G-phase Zr6Ni16Ge7: theory against experiment

Lattice constant a: calculated: DFT (PBE) 11.65 Å | lab: 11.689 Å (Mg6Cu16Si7 type)